Computed values

| crystal | symmetry | functional | result |
|---|---|---|---|
| In<sub>2</sub>AlMoO<sub>6</sub> | R3, #146 | r2SCAN+U | shortest Al–O bond length 1.91 Å; shortest In–O bond length 2.10 Å; shortest Mo–O bond length 2.11 Å |
| Ag<sub>2</sub>Au<sub>2</sub>Zn | Cmc2<sub>1</sub>, #36 | r2SCAN | reflectance at a wavelength of 450 nm 71 %; reflectance at a wavelength of 550 nm 75 %; reflectance at a wavelength of 633 nm 83 %; reflectance at a wavelength of 650 nm 83 % |
| RaGa<sub>2</sub>Sb<sub>2</sub>O<sub>7</sub> | R32, #155 | r2SCAN | electric field gradient V<sub>zz</sub> at Ra -5.13 ×10²¹ V/m²; EFG asymmetry (Ra) 0.00; electric field gradient V<sub>zz</sub> at Ga -1.46 ×10²¹ V/m²; EFG asymmetry (Ga) 0.00; abs(C<sub>Q</sub>) for Ga 6.04 MHz; Ga NQR frequency ν<sub>NQR</sub> (highest line) 3.02 MHz |
| Hf<sub>2</sub>Pd<sub>3</sub>Cu<sub>2</sub> | C2/m, #12 | r2SCAN | 46 component of the elastic stiffness tensor in Voigt notation 0.0 GPa |
| TiNb<sub>2</sub>Te<sub>4</sub> | C2/m, #12 | r2SCAN | shortest Nb–Te bond length 2.75 Å; shortest Ti–Te bond length 2.78 Å |
| Ca<sub>3</sub>Zn<sub>2</sub>Bi<sub>4</sub> | C2/m, #12 | r2SCAN+rVV10 | per-atom electron population of the occupied Zn(3d) states 10; occupied Zn 3d band center relative to the Fermi level -7.44 eV; per-atom electron population of the occupied Bi(6s) states 1.9; occupied Bi 6s band center relative to the Fermi level -10.93 eV; per-atom electron population of the occupied Bi(6p) states 4.4; occupied Bi 6p band center relative to the Fermi level -2.30 eV |
| CaGa<sub>2</sub>Bi | P4/mmm, #123 | r2SCAN | spectral width of the hyperbolic regime 0.00 eV; average interband contribution to Im(ε) in the 800–2500 nm range 59 |
| orthorhombic RbK2CdCl5 | Immm | r2SCAN+rVV10 | hull distance 38 meV per atom; atomisation energy per atom 3.18 eV per atom; crystal density 2.77 g cm⁻³ |
| Fe<sub>2</sub>(O<sub>2</sub>)F<sub>5</sub> | Imma, #74 | r2SCAN+U shifted to the HSE06 gap | index of refraction along a at a wavelength of 589 nm 1.62; n (E ∥ b, λ = 589 nm) 1.71; refractive index along the c axis at 589 nm 0.17 |
| LiSrPdF6 | C2 | r2SCAN shifted to the HSE06 gap | refractive index in the long-wavelength limit 1.58; ε<sub>∞</sub> 2.48; real part of the complex refractive index at 589 nm 1.61; long-wavelength refractive-index anisotropy 0.054; refractive-index anisotropy at 589 nm 0.058; lowest photon energy with direct absorption coefficient α<sub>dir</sub> ≥ 1 μm⁻¹ 2.67 eV |
| CaAu4ZnIn2 | R-3m | r2SCAN | real part of the dielectric function at 633 nm -12; imaginary relative permittivity (2nk) at 633 nm 24 |
| MgCuAl | Cmcm, #63 | r2SCAN | average volume of magnesium atoms by Bader partitioning 6.7 Å3; average volume of copper atoms by Bader partitioning 27.4 Å3; average volume of aluminum atoms by Bader partitioning 14.7 Å3 |